[PBE+D3(BJ)] Al2NP [P3m1] (remark: doubtful: it includes the strain energy of another functional's geometry): heat of formation = -0.69 eV/atom
[DFT (PBE)] NiTi3Si8 [Cmmm] (remark: doubtful: it includes the strain energy of another functional's geometry): heat of formation = -0.27 eV/atom
[MACE-MPA-0 (machine-learned potential)] zirconium monosulfide [P6_3/mmc]: heat of formation = -1.58 eV/atom
[SevenNet-0 (machine-learned potential)] Ti2HfBa3O9 [Pmm2]: heat of formation = -3.23 eV/atom
[DFT (PBEsol)] ZrTiSi2 [Pmn21]: heat of formation = -0.92 eV/atom
[rSCAN] ruthenium monosilicide [P-6m2]: heat of formation = -0.45 eV/atom; vs expt.: RuSi (phase not stated): formation enthalpy -15.9 kcal/mol (298 K)
[DFT (PBE)] NaCsTe [P4/nmm]: heat of formation = -0.73 eV/atom
[SevenNet-0 (machine-learned potential)] FeCoPd [P3m1] (remark: doubtful: it relaxed to a cell whose proportions differ from the given one's by over 8%): heat of formation = 0.08 eV/atom
[SevenNet-0 (machine-learned potential)] Ni2AuPt3Fe2 [Pmm2]: heat of formation = -0.04 eV/atom
[DFT (r2SCAN)] Sn2CSi [P21/m]: heat of formation = 0.47 eV/atom
[DFT (PBEsol)] PbSi2C3 [I-4m2]: heat of formation = 0.44 eV/atom
[DFT (PBEsol)] stannite Cu2HgSnSe4 [I-42m]: heat of formation = -0.26 eV/atom